Computed values

r²SCAN with independent particles and HSE06's gap, where absorption reaches 1 per μm gives orthorhombic calcium hafnate (Pnma, no. 62) (gap: HSE06, wavelength: 257, thickness: 500) a photon energy at which the absorption coefficient reaches 1 μm⁻¹ of 6.28 eV.
r²SCAN gives the (011) face of MgSr3O4 (Amm2, no. 38) (remark: perhaps lowered by a distortion) a surface energy per unit area of 0.7 J m⁻².
the RPA on formation and cohesion (on r²SCAN's orbitals) predicts that NiCoSi (Pnma, no. 62) has an E_coh (RPA) of 4.64 eV atom⁻¹.
r²SCAN predicts that Zn9Ni2Ba (I4_1/amd, no. 141) has a shear modulus of 33 GPa and a modulus of elasticity of 88 GPa.
the RPA on the volume (on r²SCAN's orbitals) predicts that SnAg2SeS2 (Cmc2_1, no. 36) has an equilibrium volume V0 within the random phase approximation (RPA) of 25.34 Å³/atom.
r²SCAN gives Ga4Co3Fe (Im-3m, no. 229) a magnetic moment of 0.1 Bohr magnetons per atom.
r²SCAN+U gives Fe15O16 (P1) a formation enthalpy of -1.5 eV atom⁻¹.
r²SCAN+rVV10 predicts that GeI3 (Pnma, no. 62) has a mass per unit volume of 4.40 g/cc, a decomposition energy ΔEd (compound minus competing phases) of 2 meV atom⁻¹ and a cohesive energy of the solid of 2.38 eV atom⁻¹.
AFQMC on cohesion (with the RPA's size correction) predicts that Ca4N2BrF (R-3m) has an auxiliary-field QMC cohesive energy E_coh of 4.29 eV atom⁻¹ and a fraction of the cohesive energy due to electron correlation of 39 %.
HSE predicts that LuAsP4 (P2_1/m, no. 11) has a calculated VBM–CBM gap of 0.8 eV.
r²SCAN+U gives scandium chromite (Pnma, no. 62) a magnetic moment of 0.0 Bohr magnetons per atom.
r²SCAN gives K2Mg3H8 (C2/m) a formation enthalpy of -0.3 eV atom⁻¹.
r²SCAN+U gives V2SiO5 (Fddd, no. 70) an incompressibility of 200 GPa.
r²SCAN+rVV10 gives Ga2GeO5 (P-1, no. 2) a calculated VBM–CBM gap of 3.5 eV.
DFT-LDA gives MAX-phase GaMo2C an average volume per atom of 13 Å³/atom.
r²SCAN predicts that the (310) face of Ti5Te4 (I4/m, no. 87) has an E_vac − EF of 4.0 eV.